First-principles data

Compound, Space group, System, Functional, Remark, Formation energy [eV]
Au₄In₂Sb, "P2₁/m, monoclinic", "neutral vacancy on the In sublattice (8-fold site), 28 atoms per supercell, pure elements as reference", PET-MAD-S 1.6 (machine-learned potential), -, 1.17
ZnNi₂Se₄, "I4₁/amd, tetragonal", "neutral Zn on the Ni site, 28 atoms per supercell, pure elements as reference", DFT-PBEsol, -, 0.02
BaCu₂GeS₃Se, "P1, triclinic", "neutral vacancy on the S sublattice (site 3 of 3), 32 atoms per supercell, pure elements as reference", DFT-PBEsol, -, 1.66
Pb₄SnS₃Se₂, "Imm2, orthorhombic", "neutral Pb on the Se site (next to 6 Pb), 30 atoms per supercell, pure elements as reference", r2SCAN+rVV10, -, 3.17
K₃TeH, "Pm3̄m, cubic", "neutral native H interstitial, 40 atoms per supercell, pure elements as reference", DFT-PBEsol, doubtful, 1.55
trigonal gadolinium(III) hydride, -, "neutral Li at an interstitial site, 24-atom supercell, Gd-rich conditions", DFT-PBEsol, -, 0.28
Sr2TiCrO6, Fm-3m, "neutral Ti vacancy, 40-atom cell, from the pure elements", DFT-r2SCAN, doubtful: it includes the strain energy of another functional's geometry, 11.30
ordered ZnS₀.₇₅Te₀.₂₅, "Cm, monoclinic", "neutral O at an interstitial site, 32 atoms per supercell, pure elements as reference", rev-vdW-DF2, doubtful: it includes the strain energy of another functional's geometry, -0.52
Sr2CaZn3Sn4, P-4m2, "neutral Sn vacancy (site 1 of 3), 30-atom cell, from the pure elements", DFT-r2SCAN, -, 0.69
VCoGe, "F4̄3m, cubic", "neutral vanadium on the Co site, 24 atoms per supercell, pure elements as reference", DFT (LDA), doubtful: it includes the strain energy of another functional's geometry, 3.76
SrHfO3, R-3, "neutral Sr vacancy, 30-atom cell, from the pure elements", DFT-r2SCAN, -, 9.81
ScTi4Rh5, P4/mmm, "neutral Ti vacancy (14-fold site), 40-atom cell, from the pure elements", SevenNet-0 (machine-learned potential), -, 1.34
MgSb₄Te₇, "P3̄m1, trigonal", "neutral vacancy on the Mg sublattice, 48 atoms per supercell, pure elements as reference", r2SCAN+D3(BJ), -, 2.35
Ti₃Nb₃Co₇, "R3m, rhombohedral", "neutral Co on the Ti site (site 2 of 3), 52 atoms per supercell, pure elements as reference", PET-OMat-S (machine-learned potential), -, 0.83
Ru₂InSn, "P4/mmm, tetragonal", "neutral Ru on the In site, 32 atoms per supercell, pure elements as reference", DFT-r2SCAN, -, 1.96
Au₅AgGa₂, "I4/mcm, tetragonal", "neutral vacancy on the Au sublattice (6-fold site), 32 atoms per supercell, pure elements as reference", MS-PBEl, doubtful: it includes the strain energy of another functional's geometry, 0.25